Simulation summary

We ran GGA-PBEsol on Cr7Ga3 (C2/m) (remark: doubtful) and found that its DOS near EF (about ±0.2 eV) is 0.541 states/eV per atom, its spin polarization near EF is -12.96 %, its G_VRH is 81.09 GPa, its Hill-averaged Young's modulus is 206.1 GPa, its largest single-site spin moment (m_max) is 1.833 Bohr magnetons and its Poisson's ratio from the Hill-averaged bulk and shear moduli is 0.271. We ran SevenNet-0 (machine-learned potential) on BaCa2CdSi2O8 (P-3m1) (remark: without LO-TO splitting) and found that its highest-frequency Γ mode without LO–TO splitting is 967 cm^-1. We ran r2SCAN meta-GGA on Ti2VCN2 (I4mm) (at 8 GPa) and found that its density is 5.654 g/cc, its mean nearest-neighbour (NN) spacing is 2.057 Å and its mean distance between the vanadium site and the 6 closest atoms is 2.085 Å. When L12 AuCu3 (Pm-3m) is calculated with EAM (force field), the longitudinal wave speed cL in a polycrystal is 3.351 km s⁻¹, the polycrystalline shear wave velocity is 1.413 km s⁻¹ and the Debye temperature (elastic) is 201.3 K. Measurements on it find a Debye temperature of 285 K (ordered L1_2, calorimetric). When HfV2WO10 (P4) (at 7.5 GPa) is calculated with r2SCAN meta-GGA, the onset of the high-absorption region (α ≥ 10/μm) is 3.440 eV, the power reflection coefficient at 589 nm is 21.13 %, the n(589 nm) is 2.700, the k (589 nm) is 0.067, the n(193 nm) is 1.954 and the k (193 nm) is 1.041. When C2Cl4N3P (Cmcm) (+0.75% biaxial strain in the (010) plane) is calculated with rVV10, the ΔE vs. the undeformed cell is 0.160 meV atom⁻¹ and the ⟨σ∥⟩ (tension positive) is 0.174 GPa. When ScSnN (P-6m2) is calculated with r2SCAN meta-GGA, the density is 5.620 g/cc, the mean nearest-neighbour (NN) spacing is 2.401 Å, the lattice constant a is 3.348 Å, the cell length c is 10.82 Å and the avg. 1NN shell distance (Sn site) is 3.121 Å. We ran r2SCAN meta-GGA on BaAl2HfO6 (R-3) and found that its mean atomic volume is 14.3 Å³/atom.